First-principles data

rev-vdW-DF2//r2SCAN+rVV10 predicts that the etch step Cl2(g) → Cl (on 1 O) + Cl (on 3 Y) (Cl2 breaking its Cl-Cl bond) on adsorbate-free bixbyite Y₂O₃(111) (in-plane cell area of 1.94 nm²) (remark: not checked against measurements) has an energy of the same dissociation (from the separated reactants to its lowest product found, which may be bonded otherwise than in the equation) of -2.42 eV. ωB97M-V//r2SCAN+rVV10 predicts that the etch step *PH + HF(g) → F (on 1 Ga) + *PH-H (HF splitting its H-F bond; once the site has reacted with 1 HF) on adsorbate-free GaP(110) (cell area 1.25 nm²) (remark: not checked against measurements; other bonds change too) has an energy of the same dissociation (from the separated reactants to its lowest product found, which may be bonded otherwise than in the equation) of -0.70 eV. r2SCAN+rVV10 predicts that the etch step Br2(g) → 2 Br (each on 1 Ge) (Br2 breaking its Br-Br bond) on clean Ge(100)-p(2×2) with asymmetric dimers (in-plane cell area of 1.28 nm²) (remark: not checked against measurements) has an energy of the same dissociation (from the separated reactants to its lowest product found, which may be bonded otherwise than in the equation) of -4.05 eV. RPBE//r2SCAN+rVV10 gives the etch step F2(g) → F (near the surface, with no covalent bond to it) + F (on 1 B) (F2 breaking its F-F bond) on monolayer h-BN (in-plane cell area of 1.35 nm²) (remark: not checked against measurements) an energy of the same dissociation (from the separated reactants to its lowest product found, which may be bonded otherwise than in the equation) of -0.73 eV. r2SCAN+rVV10 gives the etch step *HfCl + HCl(g) → *HfCl-Cl + H (on 1 O), where Cl is shared with Hf (HCl splitting its H-Cl bond; once the site has reacted with 1 HCl) on clean (001) facet of m-HfO₂ (cell area 1.06 nm²) (remark: not checked against measurements; other bonds change too; the surface is metastable, as it has a lower form) an energy of the same dissociation (from the separated reactants to its lowest product found, which may be bonded otherwise than in the equation) of -1.53 eV. RPBE//r2SCAN+rVV10 predicts that the etch step HF(g) → F (on 1 Ti) + H (on 1 O), with the surface's Ti-F formed (HF splitting its H-F bond, starting over Ti and O) on fluorinated TiO₂ anatase (001) with on-top F at 4.7 per nm² (cell area 1.28 nm²) (remark: not checked against measurements; other bonds change too) has an energy of the same dissociation (from the separated reactants to its lowest product found, which may be bonded otherwise than in the equation) of -0.31 eV.